Computed values

* cubic La₄Se₃O [Pm-3m]: DFT (PBEsol) ΔE_f -2.0 eV/atom
* wurtzite MgTe [P6₃mc], -1% [11-20] uniaxial strain: DFT-LDA (remark: without LO-TO splitting) highest-frequency Γ mode without LO–TO splitting 270 1/cm